Simulation summary

* PbGe2SnTe5 (space group P3m1, trigonal), P3m1 ordering, 10% unlike pairs: rev-vdW-DF2 mass density 6.777 g/cm^3, average nearest-neighbor distance 2.975 angstrom, length of lattice vector a 4.266 angstrom, c-axis lattice parameter 34.48 angstrom
* Ti8Si5Ge3 (space group P2/m, monoclinic), +3% strain applied along the [001] axis: PET-OMAD-S (machine-learned potential) (remark: doubtful) E(ε) − E(0) 7.501 meV/atom, uniaxial tensile stress (negative in compression) 5.401 GPa
* NaCd3 (space group Pm-3m): PET-MAD-S 1.6 (machine-learned potential) arithmetic mean of the Voigt and Reuss shear moduli 12.37 GPa, E_VRH 33.05 GPa, elastic tensor component C11 46.91 GPa, elastic tensor component C12 26.91 GPa, elastic tensor component C44 14.26 GPa, isotropic Poisson ratio (VRH) 0.336
* BiMn2SrO6 (space group I4mm, tetragonal): PBEsol+U density of electronic states g(E) within roughly 0.2 eV on either side of the Fermi level 0.103 states/eV per atom, spin polarization P close to the Fermi level 100 %, largest local magnetic moment (spin contribution) 3.544 μ_B
* V2TiWO8 (space group P2/m, monoclinic), +3% strain applied along the [001] axis: GGA-PBE maximum distance from W to its first-shell neighbors 2.018 angstrom, avg. transverse strain εT -1.083 %
* Nb2CS2, two-dimensional crystal: GGA-PBEsol work function φ 5.56 eV
* Sn2Mn5ScC2 (space group I4/mmm, tetragonal), +1.5% isotropic strain within the (110) plane: MACE-MPA-0 (machine-learned potential) E(ε) − E(0) 3.681 meV/atom, average in-plane stress (tensile positive) 2.876 GPa
* MoTi3CN (space group Imm2, orthorhombic), -1.5% strain applied along the [010] axis: r²SCAN density of electronic states g(E) within roughly 0.2 eV on either side of the Fermi level 0.487 states/eV per atom, E(ε) − E(0) 3.402 meV/atom, uniaxial tensile stress (negative in compression) -5.060 GPa
* AlCl3, sheet, +1% biaxial strain in its plane: GLLB-SC theoretical direct band gap 9.242 eV
* TaNb3O8 (space group C2/m): MACE-MPA-0 (machine-learned potential) arithmetic mean of the Voigt and Reuss shear moduli 71.81 GPa, E_VRH 195.1 GPa
* Ni3CoB2 (space group Fmm2, orthorhombic), +1.5% strain applied along the [001] axis: GGA-PBE cell volume per atom 8.8 Å³/atom
* Sn3MoS8 (space group R-3m, rhombohedral), +1% isotropic strain within the (0001) plane: GGA-PBE length of lattice vector a 7.575 angstrom, c-axis lattice parameter 17.70 angstrom, mass density 4.014 g/cm^3, average nearest-neighbor distance 2.514 angstrom, d_min(Sn–first shell) 2.623 angstrom, maximum distance from Sn to its first-shell neighbors 2.641 angstrom